Computed values

Compound  Space group  Case  Theory  Remark  Result
Ta-W-Ru-Ag compound TaWRu4Ag2  C2/m  -  PET-MAD-S 1.6 (machine-learned potential)  without LO-TO splitting  ω_max(Γ) 251 1/cm
Hf-Mo-Ag compound Hf2MoAg  P4/mmm  -  PET-MAD-S 1.6 (machine-learned potential)  without LO-TO splitting  ω_max(Γ) 212 1/cm
Be4SO3  Amm2  -1% biaxial strain in the (001) plane  HSE06 hybrid DFT  -  computed Eg^dir 4.127 eV
ordered Lu2TiMg0.5Zn0.5N  I4/mmm  -  MACE-MPA-0 (machine-learned potential)  without LO-TO splitting  ω_max(Γ) 516 1/cm
SnGeSb2Se5  R3m  -  r2SCAN+rVV10  -  mean atomic volume 26.6 A^3/atom
Zr3WIn2C2 (zirconium tungsten indium carbide)  P3m1  -  PET-MAD-S 1.6 (machine-learned potential)  -  bulk modulus K 119 GPa
Zr-Cr-Au compound Zr2CrAu  Fm-3m  -  HSE06 hybrid DFT  doubtful: a missing or small moment may come from starting with too little spin, or none  formation energy 0.16 eV per atom
ZrW2AlC2  P63/mmc  -  DFT (PBEsol)  -  bulk modulus K 237 GPa
Ta2GeSi3  Amm2  -  PET-MAD-S 1.6 (machine-learned potential)  -  formation energy -0.29 eV per atom
Hf-Ir compound Hf2Ir  I4/mmm  -  optPBE-vdW  without LO-TO splitting  ω_max(Γ) 173 1/cm
YSc3Ge4 (yttrium scandium germanide)  Cm  -  SevenNet-0 (machine-learned potential)  -  bulk modulus K 87 GPa
In4BSb5  Imm2  -  SCAN+rVV10  -  density of states within about 0.2 eV of the Fermi energy 0.048 states/eV per atom